Q: What does optB88-vdW//rev-vdW-DF2 give for the reaction MoF5(g) + 5/2 CH3CH(CH3)OH(g) → Mo(s) + 5/2 CH3C(CH3)O(g) + 5 HF(g) (remark: this method missed its lab check, putting depositions too far uphill)?
A: The reaction energy from total electronic energies is 2.76 eV, the reaction free energy at 200 °C with each gas at 1 bar is -0.23 eV, the reaction free energy at 300 °C with each gas at 1 bar is -0.79 eV and the reaction free energy at 400 °C with each gas at 1 bar is -1.36 eV.

Q: What does optB88-vdW//rev-vdW-DF2 give for the reaction Mo(C6H6)2(gas) + 4 Si2Cl6(gas) ⟶ MoSi2(solid) + 2 C6H6(gas) + 6 SiCl4(gas) (remark: this method missed its lab check, putting depositions too far uphill)?
A: The reaction energy from total electronic energies is -2.87 eV, the reaction free energy at 200 °C with each gas at 1 bar is -4.66 eV, the reaction free energy at 300 °C with each gas at 1 bar is -5.00 eV and the reaction free energy at 400 °C with each gas at 1 bar is -5.33 eV.

Q: What does r2SCAN+rVV10//rev-vdW-DF2 give for the reaction Ti(N(CH3)2)3Cp(g) + 2 SiCl4(g) + 5 H2(g) → TiSi2(s) + 3 CH3NCH2(g) + 5/2 C2H4(g) + 8 HCl(g) (remark: this method missed its lab check, putting depositions too far uphill)?
A: The reaction energy from total electronic energies is 10.96 eV, the reaction free energy at 200 °C with each gas at 1 bar is 6.26 eV, the reaction free energy at 300 °C with each gas at 1 bar is 5.32 eV and the reaction free energy at 400 °C with each gas at 1 bar is 4.39 eV.

Q: What does r2SCAN+rVV10//rev-vdW-DF2 give for the reaction 16 TiAl(s) + Al(CH3)3(g) → 17/2 TiAl2(s) + 9/2 TiH2(s) + 3 TiC(s) (remark: this method missed its lab check, putting depositions too far uphill)?
A: The reaction energy from total electronic energies is -10.26 eV, the reaction free energy at 200 °C with each gas at 1 bar is -8.85 eV, the reaction free energy at 300 °C with each gas at 1 bar is -8.44 eV and the reaction free energy at 400 °C with each gas at 1 bar is -8.05 eV.

Q: What does rev-vdW-DF2 give for the reaction 1/2 [Cu(iPr-amd)]2(g) + 3 Al(CH3)3(g) → CuAl2(s) + Al(iPr-amd)(CH3)2(g) + 7/4 C2H4(g) + 7/2 CH4(g) (iPr-amd: N,N'-diisopropylacetamidinate) (remark: this method missed its lab check, putting depositions too far uphill)?
A: The reaction energy from total electronic energies is -3.11 eV, the reaction free energy at 200 °C with each gas at 1 bar is -4.11 eV, the reaction free energy at 300 °C with each gas at 1 bar is -4.33 eV and the reaction free energy at 400 °C with each gas at 1 bar is -4.53 eV.

Q: What does optB88-vdW//rev-vdW-DF2 give for the reaction Ni(CH2CHCH2)2(g) + 2 SiH4(g) → NiSi2(s) + 3 C2H2(g) + 6 H2(g) (remark: this method missed its lab check, putting depositions too far uphill)?
A: The reaction energy from total electronic energies is 4.91 eV, the reaction free energy at 200 °C with each gas at 1 bar is 0.53 eV, the reaction free energy at 300 °C with each gas at 1 bar is -0.23 eV and the reaction free energy at 400 °C with each gas at 1 bar is -1.02 eV.

Task: estimate the rev-vdW-DF2 result for the reaction 6 RhSi(s) + Si2H6(g) → 2 Rh3Si4(s) + 3 H2(g) (remark: not checked against measurements).
Answer: reaction energy from total electronic energies -0.63 eV, reaction free energy at 200 °C with each gas at 1 bar -1.61 eV, reaction free energy at 300 °C with each gas at 1 bar -1.80 eV and reaction free energy at 400 °C with each gas at 1 bar -1.98 eV

Task: estimate the optB88-vdW//rev-vdW-DF2 result for the reaction Ir(MeCp)(cod)(g) + 9/4 CH3OH(g) → Ir(s) + 7 C2H4(g) + 9/4 CO(g) (cod: 1,5-cyclooctadiene) (remark: this method missed its lab check, putting depositions too far uphill).
Answer: reaction energy from total electronic energies 4.76 eV, reaction free energy at 200 °C with each gas at 1 bar -0.77 eV, reaction free energy at 300 °C with each gas at 1 bar -1.80 eV and reaction free energy at 400 °C with each gas at 1 bar -2.81 eV

Q: What does optB88-vdW//rev-vdW-DF2 give for the reaction 45/13 Al3Ta(s) + Al(CH3CH(CH2)CH3)3(g) → 37/13 Al4C3(s) + 45/13 TaC(s) + 27/2 H2(g) (remark: this method missed its lab check, putting depositions too far uphill)?
A: The reaction energy from total electronic energies is -1.05 eV, the reaction free energy at 200 °C with each gas at 1 bar is -10.74 eV, the reaction free energy at 300 °C with each gas at 1 bar is -12.12 eV and the reaction free energy at 400 °C with each gas at 1 bar is -13.54 eV.

Task: estimate the RPBE//rev-vdW-DF2 result for the reaction Ru(MeCp)2(g) + 10/3 HCHO(g) → Ru(s) + 6 C2H2(g) + 10/3 CO(g) + 13/3 H2(g) (remark: this method missed its lab check, putting depositions too far uphill).
Answer: reaction energy from total electronic energies 14.06 eV, reaction free energy at 200 °C with each gas at 1 bar 6.03 eV, reaction free energy at 300 °C with each gas at 1 bar 4.63 eV and reaction free energy at 400 °C with each gas at 1 bar 3.22 eV

Task: estimate the RPBE//rev-vdW-DF2 result for the reaction 13/5 Al(CH3CH(CH2)CH3)3(g) + Ni(CH2CHCH2)Cp(g) → NiAl(s) + 8/5 AlCp(g) + 39/5 CH3C(CH2)CH3(g) + 49/10 H2(g) (remark: this method missed its lab check, putting depositions too far uphill).
Answer: reaction energy from total electronic energies 3.23 eV, reaction free energy at 200 °C with each gas at 1 bar -5.45 eV, reaction free energy at 300 °C with each gas at 1 bar -6.98 eV and reaction free energy at 400 °C with each gas at 1 bar -8.52 eV

Task: estimate the RPBE//rev-vdW-DF2 result for the reaction Rh(MeCp)(chd)(g) + 33/2 H2(g) → Rh(s) + 12 CH4(g) (chd: 1,3-cyclohexadiene) (remark: this method missed its lab check, putting depositions too far uphill).
Answer: reaction energy from total electronic energies -14.59 eV, reaction free energy at 200 °C with each gas at 1 bar -9.76 eV, reaction free energy at 300 °C with each gas at 1 bar -9.26 eV and reaction free energy at 400 °C with each gas at 1 bar -8.71 eV

Task: estimate the optB88-vdW//rev-vdW-DF2 result for the reaction Ta(CH3)3Cl2(g) + 4 [Al(CH3)2Cl]2(g) → Al3Ta(s) + 5 Al(CH3)Cl2(g) + 14 CH3(g) (remark: this method missed its lab check, putting depositions too far uphill).
Answer: reaction energy from total electronic energies 28.86 eV, reaction free energy at 200 °C with each gas at 1 bar 17.59 eV, reaction free energy at 300 °C with each gas at 1 bar 15.56 eV and reaction free energy at 400 °C with each gas at 1 bar 13.55 eV

Task: estimate the optB88-vdW//rev-vdW-DF2 result for the reaction 3 Ir(EtCp)(cod)(g) + 5 SiH2I2(g) → Ir3Si5(s) + 3 cyclo[C(CHCH3)CHCHCHCH](g) + 3 CHCCCH(g) + 6 C2H2(g) + 31/2 H2(g) + 10 I(g) (cod: 1,5-cyclooctadiene) (remark: this method missed its lab check, putting depositions too far uphill).
Answer: reaction energy from total electronic energies 43.68 eV, reaction free energy at 200 °C with each gas at 1 bar 20.88 eV, reaction free energy at 300 °C with each gas at 1 bar 16.82 eV and reaction free energy at 400 °C with each gas at 1 bar 12.72 eV

Task: estimate the r2SCAN+rVV10//rev-vdW-DF2 result for the formation of solid WSi2 from gaseous W(CO)6 and Si2H6 with release of 6 CO(g) and 3 H2(g) (remark: this method missed its lab check, putting depositions too far uphill).
Answer: reaction energy from total electronic energies 3.61 eV, reaction free energy at 200 °C with each gas at 1 bar -1.11 eV, reaction free energy at 300 °C with each gas at 1 bar -2.00 eV and reaction free energy at 400 °C with each gas at 1 bar -2.88 eV

Task: estimate the optB88-vdW//rev-vdW-DF2 result for the reaction 2 Ta(CH3O)5(g) + 11 [Al(CH3)2Cl]2(g) → Ta2Al(s) + 10 Al(CH3O)(CH3)2(g) + 11 Al(CH3)Cl2(g) + 13 CH3(g) (remark: this method missed its lab check, putting depositions too far uphill).
Answer: reaction energy from total electronic energies 38.25 eV, reaction free energy at 200 °C with each gas at 1 bar 19.69 eV, reaction free energy at 300 °C with each gas at 1 bar 16.25 eV and reaction free energy at 400 °C with each gas at 1 bar 12.84 eV

Task: estimate the RPBE//rev-vdW-DF2 result for the reaction 7 CoSi(s) + Co(acac)3(g) → 4 Co2Si(s) + 3 SiO2(s) + 39/4 C(s) + 21/4 CH4(g) (acac: acetylacetonate) (remark: this method missed its lab check, putting depositions too far uphill).
Answer: reaction energy from total electronic energies -13.02 eV, reaction free energy at 200 °C with each gas at 1 bar -15.33 eV, reaction free energy at 300 °C with each gas at 1 bar -15.73 eV and reaction free energy at 400 °C with each gas at 1 bar -16.12 eV

Q: What does RPBE//rev-vdW-DF2 give for the reaction Al(CH3)3(g) + RuO4(g) + 9/2 H2(g) → RuAl(s) + C2H6(g) + CH4(g) + 4 H2O(g) (remark: this method missed its lab check, putting depositions too far uphill)?
A: The reaction energy from total electronic energies is -8.53 eV, the reaction free energy at 200 °C with each gas at 1 bar is -7.36 eV, the reaction free energy at 300 °C with each gas at 1 bar is -7.30 eV and the reaction free energy at 400 °C with each gas at 1 bar is -7.22 eV.

Q: What does r2SCAN+rVV10//rev-vdW-DF2 give for the reaction 5 Al(CH3CH(CH2)CH3)3(g) + ScCp2Cl(g) → Al3Sc(s) + AlCp(g) + AlCl(g) + CpH(g) + 15 CH3C(CH2)CH3(g) + 7 H2(g) (remark: this method missed its lab check, putting depositions too far uphill)?
A: The reaction energy from total electronic energies is 16.14 eV, the reaction free energy at 200 °C with each gas at 1 bar is 0.55 eV, the reaction free energy at 300 °C with each gas at 1 bar is -2.24 eV and the reaction free energy at 400 °C with each gas at 1 bar is -5.03 eV.

Q: What does RPBE//rev-vdW-DF2 give for the reaction 54 TiAl(s) + Ti(N(CH3)2)4(g) → 27 TiAl2(s) + 4 Ti2N(s) + 12 TiH2(s) + 8 TiC(s) (remark: this method missed its lab check, putting depositions too far uphill)?
A: The reaction energy from total electronic energies is -26.66 eV, the reaction free energy at 200 °C with each gas at 1 bar is -24.95 eV, the reaction free energy at 300 °C with each gas at 1 bar is -24.19 eV and the reaction free energy at 400 °C with each gas at 1 bar is -23.47 eV.

Q: What does rev-vdW-DF2 give for the reaction Mo3Si(s) + MoO2Br2(g) → MoBr2(s) + SiO2(s) + 3 Mo(s) (remark: this method missed its lab check, putting depositions too far uphill)?
A: The reaction energy from total electronic energies is -3.70 eV, the reaction free energy at 200 °C with each gas at 1 bar is -2.48 eV, the reaction free energy at 300 °C with each gas at 1 bar is -2.25 eV and the reaction free energy at 400 °C with each gas at 1 bar is -2.02 eV.

Task: estimate the r2SCAN+rVV10//rev-vdW-DF2 result for the reaction 1/2 [RhCl3]2(g) + Si2H6(g) → RhSi(s) + SiHCl3(g) + 5/2 H2(g) (remark: this method missed its lab check, putting depositions too far uphill).
Answer: reaction energy from total electronic energies -6.16 eV, reaction free energy at 200 °C with each gas at 1 bar -7.10 eV, reaction free energy at 300 °C with each gas at 1 bar -7.27 eV and reaction free energy at 400 °C with each gas at 1 bar -7.44 eV

Q: What does r2SCAN+rVV10//rev-vdW-DF2 give for the deposition of PtSi(s) from Pt(PF3)4(g) and 1/3 Si3H8(g), releasing 4 PF3(g) and 4/3 H2(g) (remark: this method missed its lab check, putting depositions too far uphill)?
A: The reaction energy from total electronic energies is 0.90 eV, the reaction free energy at 200 °C with each gas at 1 bar is -2.13 eV, the reaction free energy at 300 °C with each gas at 1 bar is -2.70 eV and the reaction free energy at 400 °C with each gas at 1 bar is -3.25 eV.

Q: What does RPBE//rev-vdW-DF2 give for the reaction TiCpCl3(g) + 15/2 [AlH(CH3)2]2(g) → Al3Ti(s) + AlCp(g) + 10 Al(CH3)3(g) + AlCl3(g) + 15/2 H2(g) (remark: this method missed its lab check, putting depositions too far uphill)?
A: The reaction energy from total electronic energies is 4.69 eV, the reaction free energy at 200 °C with each gas at 1 bar is -3.31 eV, the reaction free energy at 300 °C with each gas at 1 bar is -4.83 eV and the reaction free energy at 400 °C with each gas at 1 bar is -6.35 eV.

Task: estimate the rev-vdW-DF2 result for the deposition reaction TaCl5 + 5 AlI3 → Ta + 5 AlClI2 + 5/2 I2 (solid Ta, all other species gaseous) (remark: this method missed its lab check, putting depositions too far uphill).
Answer: reaction energy from total electronic energies 3.58 eV, reaction free energy at 200 °C with each gas at 1 bar 2.42 eV, reaction free energy at 300 °C with each gas at 1 bar 2.20 eV and reaction free energy at 400 °C with each gas at 1 bar 1.97 eV

Q: What does RPBE//rev-vdW-DF2 give for the reaction Co(EtCp)2(g) + 2 SiH2Cl2(g) → CoSi2(s) + 2 cyclo[C(CHCH3)CHCHCHCH](g) + H2(g) + 4 HCl(g) (remark: this method missed its lab check, putting depositions too far uphill)?
A: The reaction energy from total electronic energies is 3.10 eV, the reaction free energy at 200 °C with each gas at 1 bar is 0.19 eV, the reaction free energy at 300 °C with each gas at 1 bar is -0.34 eV and the reaction free energy at 400 °C with each gas at 1 bar is -0.88 eV.

Task: estimate the RPBE//rev-vdW-DF2 result for the reaction 2/3 Ru3(CO)12(g) + 3/2 Si2H6(g) → Ru2Si3(s) + 8 CO(g) + 9/2 H2(g) (remark: this method missed its lab check, putting depositions too far uphill).
Answer: reaction energy from total electronic energies 2.33 eV, reaction free energy at 200 °C with each gas at 1 bar -4.73 eV, reaction free energy at 300 °C with each gas at 1 bar -6.06 eV and reaction free energy at 400 °C with each gas at 1 bar -7.39 eV

Task: estimate the rev-vdW-DF2 result for the reaction 3 MoH2Cp2(g) + SiH4(g) → Mo3Si(s) + 6 CpH(g) + 2 H2(g) (remark: this method missed its lab check, putting depositions too far uphill).
Answer: reaction energy from total electronic energies -0.81 eV, reaction free energy at 200 °C with each gas at 1 bar -3.71 eV, reaction free energy at 300 °C with each gas at 1 bar -4.34 eV and reaction free energy at 400 °C with each gas at 1 bar -4.96 eV

Task: estimate the RPBE//rev-vdW-DF2 result for the reaction 5/2 [Al(N(CH3)2)3]2(g) + TiF4(g) → TiAl(s) + 4 AlF(g) + 15/2 HN(CH3)2(g) + 15/2 CH3NCH2(g) (remark: this method missed its lab check, putting depositions too far uphill).
Answer: reaction energy from total electronic energies 16.30 eV, reaction free energy at 200 °C with each gas at 1 bar 2.74 eV, reaction free energy at 300 °C with each gas at 1 bar 0.14 eV and reaction free energy at 400 °C with each gas at 1 bar -2.44 eV

Q: What does optB88-vdW//rev-vdW-DF2 give for the reaction of WF6 vapor with 3 equiv of H2 gas yielding solid tungsten and 6 equiv of HF gas (remark: this method missed its lab check, putting depositions too far uphill)?
A: The reaction energy from total electronic energies is 3.24 eV, the reaction free energy at 200 °C with each gas at 1 bar is 2.03 eV, the reaction free energy at 300 °C with each gas at 1 bar is 1.70 eV and the reaction free energy at 400 °C with each gas at 1 bar is 1.38 eV.

Task: estimate the r2SCAN+rVV10//rev-vdW-DF2 result for the reaction of gaseous RuCl2(CO)3 with 8 Al(CH3)3(g) to give solid RuAl6, 2 AlCl(g), 3 CO(g) and 24 CH3(g) (remark: this method missed its lab check, putting depositions too far uphill).
Answer: reaction energy from total electronic energies 40.45 eV, reaction free energy at 200 °C with each gas at 1 bar 25.52 eV, reaction free energy at 300 °C with each gas at 1 bar 22.88 eV and reaction free energy at 400 °C with each gas at 1 bar 20.27 eV

Task: estimate the RPBE//rev-vdW-DF2 result for the reaction 2 [Al(N(CH3)2)3]2(g) + TiI4(g) → TiAl2(s) + 2 Al(N(CH3)2)I2(g) + 10 CH3NCH2(g) + 5 H2(g) (remark: this method missed its lab check, putting depositions too far uphill).
Answer: reaction energy from total electronic energies 12.56 eV, reaction free energy at 200 °C with each gas at 1 bar 0.03 eV, reaction free energy at 300 °C with each gas at 1 bar -2.18 eV and reaction free energy at 400 °C with each gas at 1 bar -4.39 eV